First-principles data

## MgSrBaSi2O7 [P2_1]
r2SCAN results
εs: 7.9

## Sn3FeCu2S8 [R-3m]
r2SCAN+U and PBEsol+U results
εs: 16.6

## Dy2TiO5 [Pnma]
r2SCAN results
εs: 14.7
measured: Dy2TiO5 (phase not stated): static permittivity 19.3 (film, reactively sputtered gate dielectric)

## AlGaBaS4 [P4/nbm]
r2SCAN and r2SCAN+rVV10 results
εs: 7.8

## Ca2SrP2 [P-3m1]
r2SCAN and r2SCAN+rVV10 results
εs: 12.9

## HfMgSr2S5 [Cmc2_1]
r2SCAN results
εs: 22.3

## MoLaO4 [C2/c]
PBEsol+U results
εs: 23.7

## SrBaSi4O4N4 [P1]
r2SCAN results
εs: 10.7

## NaK3Si4 [P2_1/c]
r2SCAN results
εs: 9.8

## CaLaO4B [Pnma]
r2SCAN results
εs: 12.1

## BaCaFe4O8 [P-31m]
PBEsol+U results
εs: 18.9

## NbSr3NaO6 [R-3c]
r2SCAN results
εs: 18.0

## Ba2IrNbO6 [Fm-3m]
r2SCAN results
εs: 21.7

## NbCo2Sr3O9 [C2]
r2SCAN+U and HSE06 results
εs: 61.1

## PtSe2 [R-3m]
r2SCAN and r2SCAN+rVV10 results
εs: 18.8

## VAlGa2O6 [C2/c]
r2SCAN+U and HSE06 results
εs: 9.9

## Al3GaAs4 [P-43m]
r2SCAN results
εs: 11.0

## CsTa(PO4)2 [C2/m]
r2SCAN results
εs: 8.6

## Sb2Se3 [P21/c]
r2SCAN and r2SCAN+rVV10 results
εs: 19.5
measured: Sb2Se3 (Pnma): static permittivity 110 (at 10 GHz, approximate)

## ZrMo2O8 [Pmn21]
r2SCAN results
εs: 11.8

## Cu2Ba4O7 [P2_1/c]
r2SCAN results
εs: 15.4

## FeZnF4 [Cmmm]
r2SCAN+U and HSE06 results
εs: 7.3

## VNb6Rb2Cl18 [R-3]
r2SCAN+U and HSE06 results
εs: 7.3

## SnHPO3 [Cc]
r2SCAN and r2SCAN+rVV10 results
εs: 9.2